Computed values

amorphous InGaZnO4 of low density (4.75 g/cm³), H atom (of a hydroxyl; nearest O at 0.965 and 2.89 Å; its O has In at 2.13 Å (which has 5 O), In at 2.14 Å (6 O)) at interstitial H (charge +1; as a hydroxyl; nearest metals In at 2.6 Å, In at 2.7 Å, Zn at 3.0 Å, Zn at 3.6 Å and Zn at 3.8 Å) by LAK on r²SCAN geometries (remark: such values missed their lab check, which had only other elements; a learned potential made the glass) => nuclear quadrupole coupling constant C_Q of ²H 0.309 MHz, asymmetry η_Q of the quadrupole coupling tensor 0.06
a-InZnO (In:Zn = 5:1), H atom (of a hydroxyl; nearest O at 1.000 and 1.62 Å; its O has Zn at 2.03 Å (which has 5 O), In at 2.18 Å (6 O), In at 2.36 Å (6 O)) at interstitial H (charge -1; as a hydroxyl; nearest metals Zn at 2.5 Å, In at 2.6 Å, In at 2.8 Å, In at 2.9 Å and In at 2.9 Å) by HSE06 on r²SCAN geometries (remark: such values missed their lab check, which had only other elements; a learned potential made the glass; it may ionize in a larger cell; metals trap two of the electrons, and in HSE06 such forms are almost never as stable as charge +1; includes a lasting rearrangement of the glass) => nuclear quadrupole coupling constant C_Q of ²H 0.190 MHz, asymmetry η_Q of the quadrupole coupling tensor 0.02
amorphous mixed oxide of indium, gallium and zinc in the atomic proportions 5:1:6, H atom (of a hydroxyl; nearest O at 0.971 and 2.42 Å; its O has In at 2.15 Å (which has 6 O), In at 2.19 Å (6 O), In at 2.37 Å (5 O)) at interstitial H (charge +1; as a hydroxyl; nearest metals In at 2.6 Å, In at 2.6 Å, In at 2.7 Å, In at 2.8 Å and Zn at 3.5 Å) by LAK on r²SCAN geometries (remark: such values missed their lab check, which had only other elements; a learned potential made the glass; includes a lasting rearrangement of the glass) => nuclear quadrupole coupling constant C_Q of ²H 0.286 MHz, asymmetry η_Q of the quadrupole coupling tensor 0.01
amorphous mixed oxide of indium, gallium and zinc in the atomic proportions 2:1:1, H atom (neighbours Ga at 1.62 Å (which has 3 O), Zn at 1.99 Å (4 O); nearest O at 2.55 and 2.68 Å) at an O vacancy holding one H (charge +1; as H on metal; the missing O was bonded to 2 Ga and 1 Zn; nearest metals Ga at 1.8 Å, Zn at 1.9 Å, Ga at 2.6 Å, Ga at 2.7 Å and Ga at 3.7 Å) by HSE06 on r²SCAN geometries (remark: such values missed their lab check, which had only other elements; a learned potential made the glass) => nuclear quadrupole coupling constant C_Q of ²H 0.058 MHz, asymmetry η_Q of the quadrupole coupling tensor 0.29
amorphous In2O3 (a-In2O3), H atom (of a hydroxyl; nearest O at 0.988 and 1.68 Å; its O has In at 2.12 Å (which has 6 O), In at 2.31 Å (6 O)) at interstitial H (charge -1; as a hydroxyl; nearest metals In at 2.6 Å, In at 2.6 Å, In at 2.8 Å, In at 2.9 Å and In at 3.0 Å) by r²SCAN (remark: such values missed their lab check, which had only other elements; a learned potential made the glass; it may ionize in a larger cell; metals trap two of the electrons, and in HSE06 such forms are almost never as stable as charge +1; includes a lasting rearrangement of the glass) => nuclear quadrupole coupling constant C_Q of ²H 0.222 MHz, asymmetry η_Q of the quadrupole coupling tensor 0.02
amorphous mixed oxide of indium, gallium and zinc in the atomic proportions 4:2:3, H atom (neighbours In at 1.78 Å (which has 4 O), Zn at 1.82 Å (4 O); nearest O at 2.38 and 2.56 Å) at interstitial H (charge -1; as H on metal; nearest metals In at 1.8 Å, Zn at 1.8 Å, Ga at 2.8 Å, In at 2.9 Å and Zn at 3.0 Å) by HSE06 on r²SCAN geometries (remark: such values missed their lab check, which had only other elements; a learned potential made the glass; usually not the lowest form at this charge) => nuclear quadrupole coupling constant C_Q of ²H 0.063 MHz, asymmetry η_Q of the quadrupole coupling tensor 0.20
amorphous In-Zn oxide (In:Zn = 1:3), H atom (neighbours Zn at 1.69 Å (which has 3 O), In at 1.87 Å (4 O); nearest O at 2.66 and 2.79 Å) at an O vacancy holding one H (charge +1; as H on metal; the missing O was bonded to 2 In and 2 Zn; nearest metals Zn at 1.8 Å, In at 2.2 Å, In at 2.4 Å, Zn at 2.6 Å and Zn at 3.0 Å) by LAK on r²SCAN geometries (remark: such values missed their lab check, which had only other elements; a learned potential made the glass) => nuclear quadrupole coupling constant C_Q of ²H 0.070 MHz, asymmetry η_Q of the quadrupole coupling tensor 0.28